Simulation summary

Formula	Symmetry	System	Functional	Remark	Result
Si	Fd-3m	ordered alloy with Mg on 1 of 16 Si sites, neutral Si15Mg cell of symmetry F-43m, in shear on (111) along [11-2], other stresses relaxed	r2SCAN meta-GGA	-	volume change (at 42% shear strain) -7.6 %
rhodium aluminide (RhAl)	Pm-3m	shear plane (112), shear direction [-1-11], remaining stresses zero	r2SCAN meta-GGA	-	volume change (at 1.4% shear strain) 0.0 %; volume change (at 3.5% shear strain) 0.1 %; volume change (at 7% shear strain) 0.3 %; volume change (at 10.5% shear strain) 0.6 %; volume change (at 14% shear strain) 0.9 %; volume change (at 17.5% shear strain) 1.2 %
AlN	P63mc	wurtzite structure, in tension along [10-10], other stresses relaxed	r2SCAN meta-GGA	-	volume change (at 15% tensile strain) 7.2 %; volume change (at 15.6% tensile strain) 6.4 %
gallium arsenide (GaAs)	F-43m	ordered alloy formed by replacing 1 out of every 8 As atoms with Sb, electrically neutral F-43m cell of Ga₈As₇Sb, shear loading along [11-2] on (111), fully relaxed apart from the imposed shear	r2SCAN meta-GGA	-	volume change (at 1.4% shear strain) 0.0 %; volume change (at 3.5% shear strain) 0.0 %; volume change (at 7% shear strain) -0.1 %; volume change (at 10.5% shear strain) -0.2 %; volume change (at 14% shear strain) -0.3 %; volume change (at 17.5% shear strain) -0.5 %
niobium nitride (NbN)	Fm-3m	under uniaxial tension along [111], all other stress components relaxed	r2SCAN meta-GGA	in r2SCAN the structure is unstable, or nearly so, even before it's strained	volume change (at 15% tensile strain) 3.0 %; volume change (at 17.5% tensile strain) 3.9 %; volume change (at 20% tensile strain) 4.9 %; volume change (at 22.5% tensile strain) 6.2 %; volume change (at 25% tensile strain) 7.5 %; volume change (at 27.5% tensile strain) 9.0 %
SiO2	P3121	α-quartz structure, in biaxial tension in (0001), equal strains in the plane, free along its normal	r2SCAN meta-GGA	-	volume change (at 0.8% biaxial strain) 1.4 %; volume change (at 2% biaxial strain) 3.5 %; volume change (at 4% biaxial strain) 7.3 %; volume change (at 5% biaxial strain) 9.2 %; volume change (at 5.5% biaxial strain) 10.1 %; volume change (at 6% biaxial strain) 10.8 %
gallium oxide (Ga₂O₃)	C2/m	β-gallia-type structure, axes b < c < a, β = 104°, in hydrostatic tension	r2SCAN meta-GGA	-	volume change (at 0.8% mean linear strain) 2.4 %; volume change (at 2% mean linear strain) 6.1 %; volume change (at 3% mean linear strain) 9.3 %
copper (Cu)	Fm-3m	uniaxial tension along [111] superimposed on a constant hydrostatic tensile stress of 2 GPa, other stress components relaxed, stress and strain relative to the hydrostatic state	r2SCAN meta-GGA	-	volume change (at 1% tensile strain) 0.5 %; volume change (at 2.5% tensile strain) 1.3 %; volume change (at 5% tensile strain) 2.8 %; volume change (at 7.5% tensile strain) 4.4 %; volume change (at 10% tensile strain) 6.1 %
NiSi	Pnma	MnP-type structure, axes b < a < c, in compression along [010], other stresses relaxed	r2SCAN meta-GGA	-	volume change (at 0.8% compressive strain) -0.1 %; volume change (at 2% compressive strain) -0.2 %; volume change (at 3% compressive strain) -0.3 %; volume change (at 4% compressive strain) -0.4 %; volume change (at 4.5% compressive strain) -0.4 %; volume change (at 5% compressive strain) -0.4 %
tungsten disilicide (WSi₂)	I4/mmm	C11b structure, uniaxial [100] tension superimposed on a constant hydrostatic tensile stress of 2 GPa, other stress components relaxed, stress and strain relative to the hydrostatic state	r2SCAN meta-GGA	-	volume change (at 1% tensile strain) 0.7 %; volume change (at 2.5% tensile strain) 1.6 %; volume change (at 5% tensile strain) 3.3 %; volume change (at 7.5% tensile strain) 4.9 %; volume change (at 10% tensile strain) 6.6 %; volume change (at 12.5% tensile strain) 8.1 %
SiC	P63mc	4H polytype, in compression along [2-1-10], other stresses relaxed	r2SCAN meta-GGA	-	volume change (at 0.8% compressive strain) -0.6 %; volume change (at 2% compressive strain) -1.5 %; volume change (at 4% compressive strain) -3.0 %; volume change (at 6% compressive strain) -4.5 %; volume change (at 8% compressive strain) -6.1 %; volume change (at 10% compressive strain) -7.8 %
zinc oxide (ZnO)	P6₃mc	B4 structure, fully relaxed (pure) shear in the (0001)[1-100] system	r2SCAN meta-GGA	-	volume change (at 21% shear strain) -2.2 %; volume change (at 24.5% shear strain) -3.0 %; volume change (at 28% shear strain) -4.0 %; volume change (at 31.5% shear strain) -4.9 %; volume change (at 35% shear strain) -6.1 %; volume change (at 38.5% shear strain) -7.2 %
tantalum nitride (TaN)	P-6m2	WC structure, sheared on the (11-22) plane in the [11-2-3] direction, all other stresses zero	r2SCAN meta-GGA	-	volume change (at 21% shear strain) 2.9 %; volume change (at 24.5% shear strain) 4.0 %; volume change (at 28% shear strain) 5.4 %
ruthenium aluminide (RuAl)	Pm-3m	under uniaxial tension along [111], all other stress components relaxed	r2SCAN meta-GGA	run without spin, though a magnetic state lies lower at the highest stress; past the first instability in r2SCAN	volume change (at 15% tensile strain) 6.8 %; volume change (at 17.5% tensile strain) 7.7 %; volume change (at 20% tensile strain) 8.6 %; volume change (at 22.5% tensile strain) 9.4 %; volume change (at 25% tensile strain) 10.3 %; volume change (at 27.5% tensile strain) 11.2 %
cobalt disilicide (CoSi₂)	Fm-3m	CaF2 prototype, tensile axis ∥ [221], all other σij = 0	r2SCAN meta-GGA	-	volume change (at 12.5% tensile strain) 5.0 %
Mo	Im-3m	under a constant hydrostatic pressure of 8 GPa, in tension along [100], other stresses relaxed, stress and strain counted from the hydrostatic state	r2SCAN meta-GGA	-	volume change (at 1% tensile strain) 0.5 %; volume change (at 2.5% tensile strain) 1.2 %; volume change (at 5% tensile strain) 2.5 %; volume change (at 7.5% tensile strain) 3.6 %; volume change (at 10% tensile strain) 4.5 %; volume change (at 12.5% tensile strain) 5.1 %
carbon (C)	Fd-3m	sheared along [11-2] on the (111) plane with hydrostatic pressure held at 8 GPa, remaining stresses relaxed, stress and strain referenced to the hydrostatically compressed crystal	r2SCAN meta-GGA	-	volume change (at 1.4% shear strain) 0.0 %; volume change (at 3.5% shear strain) 0.0 %; volume change (at 7% shear strain) 0.1 %; volume change (at 10.5% shear strain) 0.2 %; volume change (at 14% shear strain) 0.4 %; volume change (at 17.5% shear strain) 0.6 %